{"compound": "magnesium impurity at the CSL Σ3 (111)[1-10] symmetric tilt boundary in face-centred cubic aluminum", "system": "one solute atom per 0.83 nm²", "method": "r2SCAN", "remark": "not checked against measurements", "free surface segregation energy E_seg (bulk Al substitutional reference, most stable site on either fracture surface, exothermic negative) [eV]": -0.30}